DFT results

[MACE-MPA-0 (machine-learned potential)] ZrGeO4 (P21/c), (010) surface, 4.7 Å film: surface energy per unit area = 0.9 J/m2
[hybrid DFT (HSE06)] Cs4BeP2 (R-3m), (10-10)-oriented surface, 5.2 Å film (remark: doubtful: two programs disagree under PBEsol): E_vac − E_CBM = 1.1 eV
[DFT (PBEsol)] Ag7Cu2 (C2/m): θ_D from the mean sound velocity = 247.4 K
[DFT (r2SCAN)] CoPt3 (I4/mmm), (100)-oriented surface, 7.6 Å film: surface energy per unit area = 2.0 J/m2